Boltzmann transport at a constant relaxation time (r2SCAN's bands fitted to HSE06's, with spin-orbit coupling) run on O4 Sc4 Se3 [Amm2] finished: conductivity mass with 10²¹ holes per cm³ at 600 K = 0.26 mₑ, Seebeck coefficient with 10²¹ holes per cm³ at 600 K from the bands alone = 72 μV/K, ratio of the best axis's peak power factor with electrons at 600 K to the worst axis's at that doping = 346.8, ratio of the best axis's peak power factor with holes at 600 K to the worst axis's at that doping = 77.6, complexity factor with 10²¹ electrons per cm³ at 600 K = 4.4, complexity factor with 10²¹ holes per cm³ at 600 K = 10.5